tetragonal Ti₂LaO₆ [#121], Sr_La, 1-in-4 replacement by LDA (remark: doubtful: it includes the strain energy of another functional's geometry) => substitution energy 3.2 eV
hexagonal Hf₅Ge₃ [#193], Al_Ge, 1-in-12 replacement by r²SCAN+SOC => density of states within about 0.4 eV of the Fermi level 0.471 states/eV per atom
orthorhombic Nb₃CaO₆ [#71], Se_O (site 3 of 3), 1-in-24 replacement by WC (remark: doubtful: it includes the strain energy of another functional's geometry) => substitution energy 5.1 eV
Pb3CdSn2Se6 [P1], Li substituting for Pb (site 1 of 3), 1 in 6 by r²SCAN => lattice constant a 4.205 Å, lattice constant b 7.415 Å, lattice constant c 11.23 Å, mean distance from the doped site to its 6 nearest neighbours 2.969 Å, change in volume per atom -3.498 %
orthorhombic IrWNb₆ [#38], Ti_Nb (site 1 of 4), 1-in-24 replacement by r²SCAN => density of states within about 0.4 eV of the Fermi level 0.725 states/eV per atom
orthorhombic calcium metagermanate perovskite, (001)-oriented surface, thickness t = 5.3 Å by vdW-DF (remark: doubtful: it includes the strain energy of another functional's geometry) => surface energy 1.0 J/m2
orthorhombic Ga₃Co₂Ca [#63], Li_Ga (9-fold site), 1-in-12 replacement by HSE06 => substitution energy 1.1 eV
α-diniobium carbide [#62], Ge_C, 1-in-8 replacement by HSE06 => substitution energy 4.1 eV
Y8C3NS4 [R-3m] by r²SCAN => density of states within about 0.4 eV of the Fermi level 0.144 states/eV per atom
tetragonal GaRh₅Mg₂B₂ [#127], Zn_Ga, 1-in-4 replacement by HSE06 => density of states within about 0.4 eV of the Fermi level 0.228 states/eV per atom
NaAg2AsO4 [I-42m], (100) surface, 7.4 Å film by PBEsol => surface energy 0.6 J/m2
trigonal Pt₂TiSe₃Te₃ [#156], Br_Te (site 3 of 3), 1-in-12 replacement by SevenNet-l3i5 (machine-learned potential) (remark: doubtful: it includes the strain energy of another functional's geometry) => substitution energy 0.3 eV
orthorhombic ordered HfTa₀.₅Nb₀.₅Ge [#71], (001)-oriented surface, thickness t = 7.3 Å by rev-vdW-DF2 => work function 3.6 eV
monoclinic Zn₃Hg₄Se₂Te₅ [#8] by r²SCAN => lattice constant a 7.652 Å, lattice constant b 4.417 Å, lattice constant c 25.59 Å
V5Co [Cmmm], neutral C interstitial, 36-atom cell by r²SCAN => density of states within about 0.4 eV of the Fermi level 0.992 states/eV per atom
tetragonal Rh₃Ir [#139], (100)-oriented surface, thickness t = 9.5 Å by r²SCAN => calculated band gap 0.0 eV
tetragonal Al₃Rh₂Ru [#123] by HSEsol => density of states within about 0.4 eV of the Fermi level 0.186 states/eV per atom
tetragonal NbSi₄C₅ [#119], N_C (site 2 of 3), 1-in-25 replacement by PBEsol => density of states within about 0.4 eV of the Fermi level 0.306 states/eV per atom
rhombohedral ordered In₀.₇₅Al₀.₂₅P₀.₂₅Sb₀.₇₅ [#160] by r²SCAN => density of states within about 0.4 eV of the Fermi level 0.051 states/eV per atom
tetragonal Rh₃WMg₂ [#123], Sn_Mg, 1-in-8 replacement by r²SCAN => lattice constant a 2.921 Å, lattice constant c 10.42 Å, mean distance from the doped site to its 12 nearest neighbours 2.780 Å, change in volume per atom 0.849 %
Ru4Sb3AsS4 [P1] by PBEsol => volume 18 Å³/atom
tetragonal Ni₅TiAs [#123], As_Ni⁰ (10-fold site), 28-atom simulation cell, with respect to the elemental phases by PBEsol => defect formation energy 1.4 eV
tetragonal AlGaSrSe₄ [#125], (100)-oriented surface, thickness t = 3.8 Å by LDA => electron affinity 3.7 eV
orthorhombic GaMgNO [#29] by MACE-MPA-0+D3(BJ) (machine-learned potential) => volume 12 Å³/atom